Relaxed structures from a DFT study of these cases:
- the sublimation Li2(C11H26N3)2(s) → Li2(C11H26N3)2(g) (C11H26N3 has SMILES CN(C)CCN(C)CC[N-]C(C)(C)C); molecular crystal, an ordered model of a disordered crystal
- the sublimation 1/2 Li2(C11H26N3)2(s) → LiC11H26N3(g) (C11H26N3 has SMILES CN(C)CCN(C)CC[N-]C(C)(C)C); molecular crystal, an ordered model of a disordered crystal
- solid Li2(C11H26N3)2 (C11H26N3 has SMILES CN(C)CCN(C)CC[N-]C(C)(C)C); molecular crystal, an ordered model of a disordered crystal
- gaseous Li2(C11H26N3)2 (C11H26N3 has SMILES CN(C)CCN(C)CC[N-]C(C)(C)C); an ordered model of a disordered crystal
- gaseous LiC11H26N3, the monomer of Li2(C11H26N3)2 (C11H26N3 has SMILES CN(C)CCN(C)CC[N-]C(C)(C)C); an ordered model of a disordered crystal

They can include metastable forms, forms that only their symmetry keeps from distorting, and reference structures, such as a clean host or a free molecule. Many lattices were held, and may come from another functional.

The crystal (Li2(C11H26N3)2), relaxed in rev-vdW-DF2 with the lattice free:
{"group": "P2_1/c", "cell": {"a": 15.21, "b": 9.485, "c": 20.038, "beta": 112.5}, "sites": [["C", "4e", 0.0321, 0.0307, 0.7711], ["C", "4e", 0.0661, 0.5899, 0.1004], ["C", "4e", 0.0962, 0.6612, 0.5986], ["C", "4e", 0.1064, 0.0599, 0.6129], ["C", "4e", 0.1219, 0.6876, 0.2998], ["C", "4e", 0.1509, 0.504, 0.3908], ["C", "4e", 0.1619, 0.6785, 0.0358], ["C", "4e", 0.1731, 0.1863, 0.2094], ["C", "4e", 0.1892, 0.1452, 0.9107], ["C", "4e", 0.2207, 0.7454, 0.8246], ["C", "4e", 0.2342, 0.2155, 0.6825], ["C", "4e", 0.2388, 0.2149, 0.114], ["C", "4e", 0.2542, 0.7457, 0.5456], ["C", "4e", 0.2997, 0.1785, 0.4054], ["C", "4e", 0.3364, 0.2126, 0.7393], ["C", "4e", 0.3564, 0.0897, 0.9466], ["C", "4e", 0.3668, 0.5642, 0.0925], ["C", "4e", 0.3727, 0.6149, 0.7792], ["C", "4e", 0.3781, 0.7459, 0.321], ["C", "4e", 0.4156, 0.6978, 0.6235], ["C", "4e", 0.4256, 0.7182, 0.9026], ["C", "4e", 0.4447, 0.6425, 0.3043], ["H", "4e", 0.0007, 0.5928, 0.0498], ["H", "4e", 0.0162, 0.0175, 0.7131], ["H", "4e", 0.0273, 0.0146, 0.2166], ["H", "4e", 0.0289, 0.6438, 0.5506], ["H", "4e", 0.0355, 0.1445, 0.7818], ["H", "4e", 0.0443, 0.6202, 0.1449], ["H", "4e", 0.0481, 0.1255, 0.6189], ["H", "4e", 0.0779, 0.7436, 0.325], ["H", "4e", 0.0813, 0.647, 0.6477], ["H", "4e", 0.0863, 0.701, 0.2408], ["H", "4e", 0.0896, 0.5199, 0.4076], ["H", "4e", 0.0997, 0.1797, 0.1687], ["H", "4e", 0.1044, 0.7165, 0.9852], ["H", "4e", 0.108, 0.0982, 0.5604], ["H", "4e", 0.1355, 0.2233, 0.8793], ["H", "4e", 0.1475, 0.5795, 0.5987], ["H", "4e", 0.1673, 0.1989, 0.0717], ["H", "4e", 0.1695, 0.228, 0.2597], ["H", "4e", 0.1697, 0.5648, 0.0286], ["H", "4e", 0.2016, 0.078, 0.2198], ["H", "4e", 0.2022, 0.1642, 0.9686], ["H", "4e", 0.2057, 0.5805, 0.4216], ["H", "4e", 0.207, 0.6327, 0.806], ["H", "4e", 0.2403, 0.1157, 0.3681], ["H", "4e", 0.2471, 0.6317, 0.5534], ["H", "4e", 0.2487, 0.7363, 0.885], ["H", "4e", 0.2676, 0.743, 0.9949], ["H", "4e", 0.2734, 0.1105, 0.1272], ["H", "4e", 0.2805, 0.2202, 0.591], ["H", "4e", 0.3096, 0.0133, 0.5831], ["H", "4e", 0.3151, 0.1416, 0.4615], ["H", "4e", 0.3326, 0.5344, 0.7954], ["H", "4e", 0.3359, 0.6328, 0.7206], ["H", "4e", 0.3398, 0.1726, 0.792], ["H", "4e", 0.3428, 0.5237, 0.4373], ["H", "4e", 0.3632, 0.1583, 0.3929], ["H", "4e", 0.3678, 0.1809, 0.2489], ["H", "4e", 0.3705, 0.1148, 0.0042], ["H", "4e", 0.381, 0.1438, 0.7208], ["H", "4e", 0.3852, 0.6381, 0.9189], ["H", "4e", 0.3872, 0.5676, 0.0447], ["H", "4e", 0.3943, 0.5922, 0.6346], ["H", "4e", 0.4173, 0.6149, 0.2464], ["H", "4e", 0.4209, 0.1148, 0.9365], ["H", "4e", 0.429, 0.5287, 0.1394], ["H", "4e", 0.4323, 0.6871, 0.436], ["H", "4e", 0.439, 0.6893, 0.5773], ["H", "4e", 0.4438, 0.5709, 0.7889], ["H", "4e", 0.4505, 0.5442, 0.3351], ["H", "4e", 0.4764, 0.733, 0.6714], ["H", "4e", 0.4835, 0.1872, 0.1814], ["H", "4e", 0.4979, 0.6757, 0.9155], ["Li", "4e", 0.2328, 0.0189, 0.7819], ["Li", "4e", 0.2528, 0.6286, 0.1886], ["N", "4e", 0.1236, 0.5347, 0.3137], ["N", "4e", 0.135, 0.6977, 0.0984], ["N", "4e", 0.1977, 0.0699, 0.6723], ["N", "4e", 0.2761, 0.1711, 0.8968], ["N", "4e", 0.284, 0.6785, 0.2988], ["N", "4e", 0.3364, 0.7029, 0.1078]]}

A free molecule (22 C, 52 H, 2 Li and 6 N atoms), relaxed in rev-vdW-DF2:
82
pbc="F F F"
H 3.058 -1.799 0.113
H 3.813 -3.244 -0.669
H 2.18 -3.337 0.07
H 1.118 -4.089 -1.896
H 2.706 -4.152 -2.727
H 1.342 -3.228 -3.44
H -3.091 -1.319 2.144
H -3.446 -0.185 0.83
H -4.487 -0.204 2.309
H -1.754 1.125 4.44
H -2.037 -0.607 4.129
H -3.426 0.473 4.477
H 2.834 -0.964 3.793
H 3.605 0.246 2.75
H 3.247 -1.38 2.113
H -0.524 -1.038 2.225
H 0.492 -1.631 3.555
H 0.829 -2.139 1.874
H 1.72 1.897 3.193
H 1.06 0.708 4.34
H 0.022 1.375 3.046
H -3.715 -0.809 -2.482
H -3.788 -1.388 -0.797
H -3.519 -2.536 -2.129
H -1.717 -2.397 0.283
H -0.156 -2.439 -0.571
H -1.49 -3.471 -1.13
H -1.498 -0.765 -3.731
H -1.416 -2.524 -3.477
H -0.044 -1.484 -2.994
H 2.664 -1.397 -3.585
H 4.103 -1.998 -2.732
H -2.408 2.708 2.961
H -4.071 2.162 2.654
H 3.447 0.851 0.696
H 2.433 2.199 1.188
H -1.78 1.139 -2.776
H -3.077 1.039 -1.594
H 0.778 1.762 -3.062
H 1.6 0.434 -3.901
H 2.491 1.956 -3.574
H -0.795 3.682 1.944
H 0.265 3.569 0.527
H -1.209 4.597 0.458
H 3.834 -0.195 -1.007
H 4.128 0.423 -2.642
H -3.514 1.831 0.229
H -3.358 3.511 0.772
H 1.415 2.412 -0.97
H 3.189 2.411 -1.117
H -0.44 2.571 -1.399
H -2.085 3.23 -1.565
N 2.225 -2.303 -1.76
N -2.544 0.672 2.535
Li 0.746 -0.435 -0.85
Li -0.71 0.617 0.764
C 2.863 -2.688 -0.499
C 1.831 -3.505 -2.495
C -3.448 -0.303 1.921
C -2.438 0.404 3.969
C 2.871 -0.574 2.762
C 0.512 -1.294 2.505
C 1.042 1.033 3.285
C -3.282 -1.523 -1.765
C -1.25 -2.479 -0.711
C -1.142 -1.547 -3.04
C 3.123 -1.486 -2.586
C -3.013 2.047 2.319
C 2.416 1.267 0.563
C -1.96 1.062 -1.67
C 1.465 -0.103 2.316
C -1.749 -1.349 -1.626
C 1.741 1.242 -3.168
C -0.785 3.644 0.845
C 3.381 -0.101 -2.004
C -2.912 2.495 0.865
C 2.306 1.774 -0.876
C -1.489 2.405 -1.11
N 1.371 0.326 0.908
N -1.321 -0.069 -1.03
N 2.153 0.696 -1.875
N -1.532 2.481 0.364

A free molecule (11 C, 26 H, 1 Li and 3 N atoms), relaxed in rev-vdW-DF2:
41
pbc="F F F"
H 1.787 -0.642 -0.682
H 3.292 -1.24 0.126
H 2.865 0.505 0.128
H 2.953 0.649 2.494
H 3.429 -1.07 2.636
H 1.991 -0.458 3.514
H 0.536 2.228 -3.551
H -0.379 0.706 -3.435
H 1.191 0.862 -2.604
H 0.017 3.274 0.033
H 0.74 3.769 -1.526
H 1.44 2.402 -0.615
H -2.437 2.027 -2.523
H -1.482 3.512 -2.716
H -2.203 3.109 -1.126
H 0.881 -2.206 2.598
H 1.909 -2.793 1.273
H -0.919 -0.967 -1.81
H -2.359 0.048 -1.822
H -2.646 -1.109 2.578
H -1.203 -2.02 3.085
H -2.417 -2.799 2.025
H 0.142 -2.014 -0.383
H -0.416 -3.293 0.715
H -2.935 -0.416 0.427
H -2.596 -1.979 -0.391
Li -0.09 0.427 1.026
N 1.695 -0.669 1.433
N -0.732 0.848 -0.647
C 2.454 -0.513 0.181
C 2.564 -0.376 2.579
C 0.267 1.401 -2.873
C 0.496 2.902 -0.889
C -1.714 2.689 -2.019
C 1.141 -2.035 1.541
C -1.502 -0.245 -1.166
C -0.443 1.914 -1.597
C -1.896 -1.843 2.249
C -0.099 -2.228 0.669
C -2.137 -1.034 -0.018
N -1.184 -1.323 1.082
